hybrid DFT (HSE06) run on c-boron nitride, Er dopant on a B site finished: d_NN(Er–N) at q = +1 = 1.93 Å, off-center displacement of Er (charge state +1) = 0.23 Å, d_NN(Er–N) at q = 0 = 1.95 Å, off-center displacement of Er (charge state 0) = 0.03 Å